Simulation summary

Task: estimate the LDA result for B2CS (space group I-42d).
Answer: stiffness matrix element C13 114.4 GPa, stiffness matrix element C33 498.9 GPa, stiffness matrix element C44 260.7 GPa, νH 0.132, polycrystalline longitudinal sound velocity 12.93 km s⁻¹ and polycrystalline shear wave velocity 8.424 km s⁻¹